DFT results

Task: estimate the r²SCAN result for tetragonal Pt9CuIn2 intermetallic (space group #123).
Answer: shear modulus 60.3 GPa, Young's modulus 166 GPa, Poisson ratio 0.38, density 18.2 g/cm³, hydrostatic bulk modulus 227 GPa and universal anisotropy index 0.64